Calculated properties

Compound; Space group; System; Functional; Remark; Result
tetragonal In₂BP₃; I4̄m2; -; LDA; doubtful: it includes the strain energy of another functional's geometry; formation energy per atom 0.0 eV/atom
tetragonal PbGe₂Si₅; I4̄2m; -; PBEsol; without LO-TO splitting; highest phonon wavenumber at q = 0 (without LO–TO splitting) 481 cm-1
orthorhombic VZn₃ intermetallic; Fmmm; -; WC; -; magnetization M 0.5 Bohr magnetons per atom
trigonal tantalum titanium vanadium nitride (Ta₃TiVN₅); P3m1; -; r2SCAN; -; "ab-plane electron-phonon resistivity at 300 K 29.25 micro-ohm cm; c-axis electron-phonon resistivity at 300 K 168.7 micro-ohm cm; electron-phonon interaction constant lambda 0.428; average distance an electron travels between collisions at 300 K 12.64 nm"
hexagonal sodium cadmium antimonide (NaCdSb); P6₃/mmc; -; HSE06; -; theoretical minimum direct energy gap 0.743 eV
tetragonal Ag₂AlBSe₄; I4̄; -; PET-OMAD-S (machine-learned potential); -; average volume per atom 21 Å³/atom
rhombohedral beryllium cadmium zinc telluride (BeCd₂Zn₅Te₈); R3m; -; HSE06; -; theoretical energy gap 1.9 eV
tetragonal rubidium fluoride (RbF₂); I4/mmm; +3% [100] uniaxial strain, lateral dimensions fixed; r2SCAN; -; lowest zone-centre optic mode frequency (negative when imaginary) 81.14 cm-1
tetragonal calcium ruthenium germanide (CaRu₂Ge₂); I4/mmm; -; MACE-MPA-0 (machine-learned potential); without LO-TO splitting; highest phonon wavenumber at q = 0 (without LO–TO splitting) 249 cm-1
monoclinic Sr₂H₄Se₃S; Cm; -; CAM-B3LYP; doubtful: it includes the strain energy of another functional's geometry; excess enthalpy over a mechanical mixture of P3̄m1 SrH₂S₂ and P3̄m1 SrH₂Se₂ 1.367 meV atom⁻¹
monoclinic Ca₄Cu₃AuGa₂ intermetallic; Cm; (001) biaxial strain, ε = +1%; PBEsol; -; "DOS near EF (about ±0.2 eV) 0.531 states/eV per atom; strain energy Es 1.544 meV atom⁻¹; average in-plane normal stress (+ tensile, − compressive) 1.136 GPa"
rhombohedral Hg₆BeS₂Se₅; R3m; -; MACE-MPA-0+D3(BJ) (machine-learned potential); without LO-TO splitting; highest phonon wavenumber at q = 0 (without LO–TO splitting) 518 cm-1
orthorhombic Al₅PAs₂Sb₂; Imm2; -; PBEsol; -; average volume per atom 25 Å³/atom
Cd3Zn2STe4; Cm; -; HSE06; -; theoretical energy gap 1.6 eV
hexagonal SrHOBr; P6₃mc; -; PBEsol; -; "lowest zone-centre optic mode frequency (negative when imaginary) 34.31 cm-1; average high-frequency dielectric constant 3.128; static refractive index n(0) averaged over directions 1.769; linear birefringence (e-ray index minus o-ray index) -0.010"
tetragonal rubidium magnesium cesium fluoride (RbMgCsF₄); I4mm; -; r2SCAN; -; CBM effective mass 0.50 m₀